Relaxed structures from a DFT study of the aqueous cleavage of the Si-N bond of SiF3-NHBH2 (a cluster model of SiBN) by water (helped by H3PO4); 3 further explicit waters

They can include metastable forms and fragments. Learned potentials proposed many of the starting structures.

The reactants' complex (1 B, 3 F, 14 H, 1 N, 8 O, 1 P and 1 Si atoms, singlet), relaxed in B3LYP-D4 in a continuum of water:
29
pbc="F F F"
B -1.941 -2.055 2.912
N -1.625 -1.4 1.701
Si -2.268 -1.741 0.18
F -2.424 -0.451 -0.731
F -1.483 -2.828 -0.675
F -3.732 -2.351 0.327
O 1.615 -1.142 -2.711
O 2.603 0.407 0.517
P 1.063 0.596 0.288
O 0.967 1.802 -0.708
O 0.349 0.778 1.581
O 0.49 -0.679 -0.431
O -2.056 2.145 1.474
O 3.969 -0.035 -1.701
O -1.416 2.685 -1.108
H -1.382 -1.713 3.924
H -2.76 -2.941 2.918
H -0.91 -0.658 1.742
H 1.715 -2.085 -2.914
H 2.522 -0.82 -2.5
H 3.16 0.255 -0.31
H 0.025 2.156 -0.908
H -1.199 1.679 1.612
H -1.769 2.593 -0.183
H -2.029 2.908 2.071
H 4.304 0.769 -2.131
H 4.743 -0.612 -1.595
H -1.421 3.635 -1.298
H 0.886 -0.897 -1.346

The products' complex (1 B, 3 F, 14 H, 1 N, 8 O, 1 P and 1 Si atoms, singlet), relaxed in B3LYP-D4 in a continuum of water:
29
pbc="F F F"
B 1.092 0.41 2.677
N 2.112 0.39 1.723
Si -2.582 -0.879 1.478
F -2.654 0.51 2.245
F -3.837 -1.728 1.946
F -1.294 -1.619 2.04
O 2.403 2.372 -1.135
O 0.129 -1.612 -2.684
P 0.504 -0.507 -1.659
O -0.636 0.388 -1.262
O 1.673 0.254 -2.344
O 1.06 -1.308 -0.412
O -2.086 -2.779 -2.094
O -2.599 -0.736 -0.103
O -0.014 2.75 0.032
H 0.215 1.235 2.591
H 1.092 -0.408 3.565
H 2.933 -0.206 1.814
H 1.565 2.655 -0.679
H 2.65 3.104 -1.722
H -0.74 -2.118 -2.472
H 1.99 1.127 -1.882
H 2.231 1.126 1.029
H -1.952 -3.657 -1.702
H -2.437 -2.225 -1.367
H -0.331 1.914 -0.383
H -1.839 -0.244 -0.585
H 0.038 2.546 0.979
H 1.314 -0.754 0.367

An intermediate (1 B, 3 F, 14 H, 1 N, 8 O, 1 P and 1 Si atoms, singlet), relaxed in B3LYP-D4 in a continuum of water:
29
pbc="F F F"
B 2.844 0.157 -1.377
N 2.351 -0.252 -0.127
Si 1.201 -1.471 0.35
F 1.255 -0.887 1.971
F 1.636 -2.938 0.928
F 1.125 -2.147 -1.206
O -2.525 1.041 2.609
O -2.802 -0.309 0.377
P -1.55 -0.478 -0.541
O -2.095 -1.484 -1.602
O -1.031 0.786 -1.153
O -0.466 -1.167 0.344
O 0.176 1.558 2.425
O 0.281 2.5 0.148
O -0.385 -1.998 -3.463
H 3.622 1.085 -1.415
H 2.507 -0.386 -2.398
H 2.689 0.3 0.66
H -2.786 0.51 3.38
H -1.475 -1.665 -2.394
H -2.687 0.222 1.228
H 0.375 -2.038 -2.847
H -0.786 1.394 2.575
H 1.204 2.497 -0.163
H -3.084 1.836 2.644
H -0.241 1.808 -0.425
H 0.269 2.108 1.161
H 0.581 0.664 2.359
H -0.205 -1.243 -4.045

An intermediate (1 B, 3 F, 14 H, 1 N, 8 O, 1 P and 1 Si atoms, singlet), relaxed in B3LYP-D4 in a continuum of water:
29
pbc="F F F"
B 1.482 -1.8 2.93
N 0.548 -2.101 1.923
Si -1.092 -1.592 1.655
F -1.181 -0.624 3.015
F -1.158 -2.431 0.167
F -2.344 -2.494 2.187
O -1.471 -0.167 0.726
O 0.477 1.725 -3.107
P 0.416 0.614 -2.012
O 1.307 -0.502 -2.622
O 1.179 1.125 -0.73
O -0.982 0.182 -1.675
O -0.37 2.154 1.221
O 0.854 -2.833 -1.673
O -0.654 3.966 -2.49
H 1.21 -1.053 3.836
H 2.579 -2.307 2.872
H 0.895 -2.74 1.208
H -1.205 0.727 1.099
H -1.302 -0.106 -0.316
H 0.027 2.606 -2.861
H 1.157 -1.444 -2.232
H 0.623 1.567 -0.028
H -0.866 2.965 1.02
H 0.076 2.318 2.068
H 1.601 -3.176 -1.157
H 0.123 -2.73 -1.027
H -0.321 4.303 -1.642
H -1.608 3.848 -2.353

An intermediate (1 B, 3 F, 14 H, 1 N, 8 O, 1 P and 1 Si atoms, singlet), relaxed in B3LYP-D4 in a continuum of water:
29
pbc="F F F"
B 1.82 -0.525 1.807
N 0.806 -1.342 1.281
Si -0.91 -1.462 1.577
F -0.949 -0.041 2.512
F -0.968 -2.899 0.601
F -1.426 -2.333 2.859
O -2.113 -0.792 0.597
O 1.979 1.637 -3.006
P 1.016 1.043 -1.899
O 1.463 -0.443 -1.882
O 1.495 1.733 -0.576
O -0.434 1.249 -2.188
O -0.231 2.303 1.345
O -0.243 -2.336 -1.994
O -2.102 1.592 -0.314
H 1.588 0.32 2.634
H 2.956 -0.696 1.426
H 1.14 -2.037 0.616
H -2.185 0.644 0.076
H -2.432 -1.379 -0.107
H 1.939 2.604 -3.107
H 0.749 -1.185 -1.911
H 0.826 1.922 0.152
H -0.068 3.096 1.88
H -0.359 1.552 1.966
H 0.136 -3.095 -2.463
H -0.495 -2.671 -1.107
H -1.477 1.473 -1.128
H -1.521 2.071 0.353

An intermediate (1 B, 3 F, 14 H, 1 N, 8 O, 1 P and 1 Si atoms, singlet), relaxed in B3LYP-D4 in a continuum of water:
29
pbc="F F F"
B 1.559 -0.957 2.517
N 0.609 -1.644 1.745
Si -1.129 -1.531 1.602
F -1.228 -0.253 2.736
F -1.113 -2.767 0.406
F -2.059 -2.47 2.561
O -1.949 -0.564 0.475
O 0.651 1.669 -2.911
P 0.462 0.538 -1.879
O 1.242 -0.651 -2.467
O 1.062 0.892 -0.501
O -1.053 0.239 -1.751
O -0.225 2.013 1.366
O 0.661 -2.955 -1.655
O -0.327 3.945 -2.332
H 1.243 -0.084 3.284
H 2.726 -1.263 2.403
H 1.008 -2.359 1.139
H -2.284 0.268 0.844
H -1.409 -0.144 -0.86
H 0.247 2.59 -2.669
H 1.015 -1.61 -2.102
H 0.507 1.368 0.241
H 0.361 2.614 1.853
H -0.509 1.339 2.016
H 1.431 -3.405 -1.272
H -0.001 -2.908 -0.929
H -0.211 4.129 -1.384
H -1.288 3.961 -2.473

An intermediate (1 B, 3 F, 14 H, 1 N, 8 O, 1 P and 1 Si atoms, singlet), relaxed in B3LYP-D4 in a continuum of water:
29
pbc="F F F"
B 0.908 -0.609 2.321
N -0.042 -1.293 1.438
Si -1.98 -0.889 1.801
F -1.765 -1.621 3.229
F -2.291 -1.856 0.527
F -3.588 -0.617 2.088
O -1.602 0.702 1.556
O -0.143 1.88 -0.392
P 0.141 0.957 -1.646
O 1.218 1.734 -2.457
O -1.097 1.012 -2.602
O 0.506 -0.431 -1.23
O 3.066 -0.703 -0.208
O -3.028 -0.619 -2.036
O 3.548 1.69 -1.405
H 1.255 -1.158 3.331
H 1.277 0.49 2.021
H 0.106 -1.028 0.443
H -2.345 1.32 1.66
H -1.859 0.379 -2.365
H -0.645 1.442 0.346
H 0.023 -2.313 1.518
H -3.851 -0.148 -1.83
H 3.525 -1.451 -0.619
H 2.158 1.763 -2.033
H 2.157 -0.715 -0.587
H -2.823 -1.129 -1.232
H 3.669 2.378 -0.732
H 3.503 0.832 -0.905

An intermediate (1 B, 3 F, 14 H, 1 N, 8 O, 1 P and 1 Si atoms, singlet), relaxed in B3LYP-D4 in a continuum of water:
29
pbc="F F F"
B 3.316 -0.071 -1.041
N 1.985 -0.254 -0.624
Si 1.222 -1.527 0.276
F 0.952 -1.364 1.889
F 2.634 -2.354 0.605
F 0.636 -2.854 -0.5
O -2.806 1.225 2.347
O -2.819 -0.037 0.081
P -1.496 -0.094 -0.734
O -1.906 -0.854 -2.014
O -1.039 1.328 -1.143
O -0.417 -0.789 0.07
O -0.022 1.214 2.746
O 0.302 2.646 0.503
O -0.198 -2.329 -3.169
H 3.587 0.926 -1.672
H 4.173 -0.877 -0.786
H 1.361 0.498 -0.909
H -3.371 0.796 3.01
H -1.19 -1.415 -2.509
H -2.813 0.473 0.96
H 0.273 -2.735 -2.418
H -1.002 1.172 2.71
H -0.473 1.891 -0.448
H -3.137 2.136 2.277
H 1.235 2.647 0.238
H 0.263 2.131 1.359
H 0.274 0.307 2.553
H 0.479 -1.835 -3.659
